With HSE06, we obtain for Si on Hf's site near the interface of monoclinic HfO2(001) on amorphous SiO2 (1.3 Å into the monoclinic HfO2 from interface 1, at a site bonded to 7 O, Fermi level at the VBM of monoclinic HfO2, against Si and hcp Hf) (remark: one site in one model; a hybrid's energy for a metal is a doubtful reference; not checked against measurements) a defect formation energy in charge state +2 of 0.61 eV, a defect formation energy in charge state +1 of 2.06 eV, a defect formation energy in charge state 0 of 3.04 eV, a defect formation energy in charge state -1 of 8.50 eV and a defect formation energy in charge state -2 of 13.25 eV. With r2SCAN, we obtain for a C atom occupying an O lattice site (C_O) in wurtzite ZnO (P6_3mc) (μ_tot(q = +6) = 0 μB, μ_tot(q = +5) = 1 μB, q = +6 in a metastable atomic configuration) (remark: one charge is never the lowest (negative U); an unsure charge correction; one charge would lose its carrier to a band) an offset ΔQ of the potential energy curve minima for charge states +6 and +5 of 10.72 amu^½ Å and a maximum displacement of any atom between the q = +6 and q = +5 geometries of 0.90 Å. With HSE06, we obtain for an In atom occupying a Zn lattice site (In_Zn) in sphalerite (ZnS) (remark: a lower state may be missing; a further charge may be stable; this method missed its lab check) a most positive stable charge state of 1 e and a lower limit of the stable charge states of -1 e. Calculations on gaseous CoF(iPr-amd) (name: (N,N'-diisopropylacetamidinato)fluorocobalt) with ωB97M-V//ωB97X-D3(BJ) (remark: not checked against measurements; an electronic state is unsure) yield a negative-ion vertical detachment energy of 1.39 eV. Calculations on a bilayer of α-In2Se3-type Al2Se3 (fourfold side up) on α-In2Se3-type Al2Se3 (fourfold side down) in AbBcA BcAaB stacking (site order: bottom to top, uppercase = anion) with r2SCAN+rVV10 (remark: not checked against measurements) yield a vacuum-aligned VBM (top-side vacuum, at fractional distance 0.24 from Γ to M) of -4.887 eV, a proportion of the valence-band-edge state localised in layer 1 from the bottom of 50 %, a proportion of the valence-band-edge state localised in layer 2 from the bottom of 50 %, a conduction band edge at M with respect to the vacuum level above the slab of -2.941 eV, a layer 1 contribution to the CBM (layers counted from the bottom) of 50 % and a layer 2 contribution to the CBM (layers counted from the bottom) of 50 %. With G0W0@ωB97X-D3(BJ)//ωB97X-D3(BJ), we obtain for gaseous AlH2(hmds) (name: (bis(trimethylsilyl)amido)dihydridoaluminium) (remark: not checked against measurements) a negative of the energy of occupied level 8 relative to vacuum, counted from the highest, degenerate levels grouped of 12.1 eV, a negative of the energy of occupied level 9 relative to vacuum, counted from the highest, degenerate levels grouped of 13.5 eV, a negative of the energy of occupied level 10 relative to vacuum, counted from the highest, degenerate levels grouped of 14.0 eV, a negative of the energy of occupied level 11 relative to vacuum, counted from the highest, degenerate levels grouped of 14.3 eV, a negative of the energy of occupied level 12 relative to vacuum, counted from the highest, degenerate levels grouped of 14.6 eV and a negative of the energy of occupied level 13 relative to vacuum, counted from the highest, degenerate levels grouped of 14.9 eV. Calculations on a complex of a Nb atom occupying a Hf lattice site and a Ca atom occupying a Hf lattice site (Nb_Hf–Ca_Hf) in baddeleyite-type HfO2 (ground-state configuration in each charge state) with r2SCAN (remark: the supercell may bias an open shell's anisotropy; not checked against measurements) yield a formation energy shift per percent of tensile biaxial (001) strain, q = -2, at E_F = E_V of -185 meV/% and a strain coefficient of the formation energy for uniaxial stress along [100], tension positive, charge state q = -2, E_F = VBM of -127 meV/%. With PBEsol, we obtain for magnesium at the coincidence-lattice interface between Cu(111) and the C-terminated (-1-1-1) face of cubic 3C-SiC (one impurity atom per 0.72 nm², near-coincidence match of 13:9 surface cells, in-plane rotation 13.9°, misfit accommodated by straining SiC -1.4% and -1.4%) (remark: the same calculation in r2SCAN missed its lab check; an idealized interface, with no sites tried inside the SiC; includes a transfer of charge that parted faces wouldn't have) a ΔW_sep per solute atom (Rice-Wang), solute on the SiC fracture surface, negative for embrittlement of -1.54 eV.